Calculated properties

PBEsol on HSE06 geometries run on 4H-carborundum [P6_3mc], V(C)-O(C) pair, 4H polytype, charge +1, spin 1/2, on the hexagonal site of C and the quasi-cubic site of C, about Cs symmetry, nucleus: C with 4 Si at 1.87 to 2.03 Å, 3.42 Å from the atom with the most spin, mean of 2 alike finished: isotropic ¹³C hyperfine coupling constant = 31.2 MHz, dipolar part of the ¹³C hyperfine interaction, (A∥ − A_iso)/2 = 5.00 MHz, site spin magnetisation (Voronoi-cell integration) = 0.052 electrons